- LiCu2Si (Fm-3m): AM05 frequency of the lowest Γ-point optical mode (negative values denote imaginary frequencies) 142.4 cm-1
- stannite copper cadmium germanium selenide, -1.2% equibiaxial strain in (001): r2SCAN meta-GGA frequency of the lowest Γ-point optical mode (negative values denote imaginary frequencies) 46.59 cm-1
- orthorhombic K2ZnSe2 (No. 72), using the K2ZnTe2 cell parameters: r2SCAN meta-GGA frequency of the lowest Γ-point optical mode (negative values denote imaginary frequencies) 42.27 cm-1
- 3C-carborundum (No. 216), +1% equibiaxial strain in (111): CAM-B3LYP frequency of the lowest Γ-point optical mode (negative values denote imaginary frequencies) 798.1 cm-1
- monoclinic Hf4Ga3Si5 (No. 8): r2SCAN meta-GGA frequency of the lowest Γ-point optical mode (negative values denote imaginary frequencies) 88.09 cm-1
- corundum-type diindium trioxide (No. 167): DFT (PBEsol) frequency of the lowest Γ-point optical mode (negative values denote imaginary frequencies) 121.8 cm-1
- GaAl3N2P2 (P3m1): DFT (PBEsol) frequency of the lowest Γ-point optical mode (negative values denote imaginary frequencies) 73.24 cm-1
- tetragonal LaMo2Ga2C (No. 123), using the LaMo2Si2C cell parameters: HSE12s frequency of the lowest Γ-point optical mode (negative values denote imaginary frequencies) 140.7 cm-1
- omega-Nb (P6/mmm), +3% uniaxial strain along [1-100]: HSEsol frequency of the lowest Γ-point optical mode (negative values denote imaginary frequencies) -168.3 cm-1
- cubic Laves phase NbCo2, +3% equibiaxial strain in (001): HSE06 hybrid DFT frequency of the lowest Γ-point optical mode (negative values denote imaginary frequencies) -95.72 cm-1
- Hf3S2Se3Te (P3m1), -2.4% biaxial strain in the (0001) plane, other dimensions held: r2SCAN+D3(BJ) frequency of the lowest Γ-point optical mode (negative values denote imaginary frequencies) 19.29 cm-1
- cubic MgY3O (No. 221): r2SCAN meta-GGA frequency of the lowest Γ-point optical mode (negative values denote imaginary frequencies) 130.6 cm-1
- orthorhombic NaLiCu2Br4 (No. 23): r2SCAN meta-GGA (remark: doubtful: it relaxed to a cell whose proportions differ from the given one's by over 8%) frequency of the lowest Γ-point optical mode (negative values denote imaginary frequencies) 34.08 cm-1
- TiRu2RhAl2 (Cmmm), +2.4% uniaxial strain along [010]: HSE06 hybrid DFT frequency of the lowest Γ-point optical mode (negative values denote imaginary frequencies) 137.6 cm-1
- BeCdHgS3 (P3m1): PET-OMat-S (machine-learned potential) frequency of the lowest Γ-point optical mode (negative values denote imaginary frequencies) 30.47 cm-1
- monoclinic Sc6Bi2SbS3 (No. 12), uniaxial strain ε = -1.6% along [010]: MACE-MPA-0 (machine-learned potential) frequency of the lowest Γ-point optical mode (negative values denote imaginary frequencies) 65.48 cm-1